Calculated properties

## transition state for the gas-phase abstraction reaction NbF5 + GeH3 → NbF4 + GeH3F, doublet pathway
ωB97X-D3(BJ) results
Nb-F distance (breaking bond): 2.00 angstrom
Mayer bond order (MBO) of the Nb–F bond being broken: 0.62
forming Ge–F bond length: 2.31 angstrom
Ge–F Mayer bond order (forming bond): 0.19

## single Mg atom on S-deficient freestanding monolayer 1T-SnS2, with a closest pair of S atoms removed from the top and bottom surfaces
rev-vdW-DF2 on r2SCAN+rVV10 geometries results
remark: the same calculation in r2SCAN+rVV10 missed its lab check; a lower state that displaces an atom of the sheet isn't counted
adsorption energy at the most stable site, relative to the isolated atom (positive = bound): 2.12 eV
relative energy of the deepest site (zero: adatom on pristine sheet): 0.02 eV

## α-quartz GeO2 in P3121, interstitial B
DD-RSH-CAM results
remark: a lower state may be missing; not converged with the cell's size; the host's gap may be too wide; this method missed its lab check
Ec − ε(+1/-1): 1.43 eV

## hydrogen-passivated Si(100)-2×1 surface with one hydrogen atom on each dimer atom, etch step (*Si)2(*SiH)Si• + IF5(g) → (*Si)2(*SiH)SiF + IF4(g) (the dangling bond taking F from IF5), simulation cell of 1.18 nm²
r2SCAN+rVV10 results
change in the slab's outward dipole per simulation cell on going from the unreacted surface to the saddle point: 0.07 e Å
net charge on the reacting Si atom at the transition state from Hirshfeld population analysis: 0.06 e
net charge on the reacting I atom at the transition state from Hirshfeld population analysis: 0.92 e
net charge on the reacting F atom at the transition state from Hirshfeld population analysis: -0.16 e